Computed values

Crystal; Symmetry; System; Functional; DOS near E_F (about ±0.4 eV) [states/eV per atom]
Pt9 Sb1 Y2; #123; Lu_Y defect, 1-in-4 replacement; r²SCAN+SOC; 0.482
Hf4Ir3Cu; Pmm2; Ni substituting for Cu, 1 in 4; r²SCAN+rVV10; 0.565
Cu11 Sb3; #6; Cu_Sb^× defect (site 1 of 3), calculated in a cell of 28 atoms; GGA-PBEsol; 0.280
Ga6 La1 Y2; #162; Al_Ga defect, 1-in-18 replacement; DFT-LDA; 0.458